Within PBEsol ΔSCF on r2SCAN+rVV10 geometries, a C atom (bonded to 3 H and N; one of 4 alike) of intact adsorbed SiMe2(NMe2)2 on bare CoSi2(111), ending in a Si-Co-Si trilayer (coverage 0.91 per nm²) (remark: not checked against measurements; the hole is probably overscreened in this small cell) is found to have a C 1s CLS (reference: C bonded to 3 H and N in gaseous BDMADMS, adsorbate-free surface WF added) of 0.03 eV.